Simulation summary

Pt3Ac2Si in P6/mmm, hexagonal was studied in GGA-PBEsol, where its net magnetization equals 0.00 Bohr magnetons per atom.

Within PBE0, KMg2(CO3)2(HCO3)·2H2O in P1, triclinic is found to have a net magnetization of 0.00 Bohr magnetons per atom.